First-principles data

gas-phase reaction Al(CH3CH(CH2)CH3)2(EtCp) → AlH(CH3CH(CH2)CH3)(EtCp) + CH3C(CH2)CH3
functional: RPBE//PBE0-D3(BJ)
remark: the same calculation in ωB97M-V missed its lab check
reaction enthalpy at 298 K: 46.9 kJ/mol

gas-phase oxidative addition of Si2H6 to Ir(acac)(CO) to give Ir(SiH3)2(acac)(CO), acac: acetylacetonate
functional: PW6B95-D3(BJ)//ωB97X-D3(BJ)
remark: the same calculation in ωB97M-V missed its lab check on transition metals' reaction enthalpies
reaction enthalpy at 298 K: -282.8 kJ/mol